Ti (titanium) (No. 194), F interstitial defect, in 1 bar HF + 1 bar H2, provided no compound precipitates
functional: RPBE on rescaled r2SCAN geometries
remark: not checked against measurements; beyond the dilute limit, so only a formal value
log₁₀ solubility of F (F/host atomic ratio) at 100 °C: 1.0
log₁₀ solubility of F (F/host atomic ratio) at 400 °C: -1.5

Al (aluminium) (No. 225), F at a vacancy trap site, vacancies in thermal equilibrium, F2 partial pressure of 1 bar, neglecting compound formation
functional: DFT (r2SCAN)
remark: not checked against measurements; beyond the dilute limit, so only a formal value
log₁₀ solubility of F (F/host atomic ratio) at 100 °C: 29.7
log₁₀ solubility of F (F/host atomic ratio) at 400 °C: 15.1
log₁₀ solubility of F (F/host atomic ratio) at 800 °C: 8.4